Calculated properties

At the MACE-MPA-0 (machine-learned potential) level, phosphorus replacing carbon (P_C) (site 1 of 6) in C₆Hf₄NbTi (P3m1, No. 156) (1 in 24) shows an energy of substitution of 1.06 eV.
At the GAM level, a neutral hafnium-on-iridium antisite (Hf_Ir) (site 2 of 4) in HfIr₉Sc₂ (P4/mmm, No. 123) (24-atom cell, from the pure elements) (remark: doubtful: it includes the strain energy of another functional's geometry) shows a formation energy E_f of -0.33 eV.
According to HSE06, Ga5Al2Sb7 (I-4m2) has a ΔHf of -0.26 eV/atom.
At the PBEsol+SOC level, a (110)-oriented NaCl-type PuTe surface (10.9 Å film) shows a magnetic moment of 2.69 μ_B/atom.
At the BEEF-vdW level, a neutral Ga vacancy (10-fold site) in Mg3Ag2Ga4Al2 (P-3m1) (44-atom cell) shows a N(E) within ~0.4 eV of EF of 0.272 states/eV per atom.
According to HSE06, a neutral sulfur monovacancy (V_S) (next to 1 Hg and 3 Zn) in HgS₂Zn (R3m, No. 160) (28-atom cell, from the pure elements) (remark: doubtful: two programs disagree under PBEsol) has a formation energy E_f of 2.10 eV.
According to BEEF-vdW, Al₂IrMo₁₂Ni (Pmm2, No. 25) (remark: doubtful: the average over energy may be far from the value at the Fermi level itself, and can even change the other way) has a N(E) within ~0.4 eV of EF of 0.824 states/eV per atom.
According to LDA, a (11-20) film of TiAuAl (about 9 Å thick, with Cd for the outermost Al) has a computed energy band gap of 0.00 eV.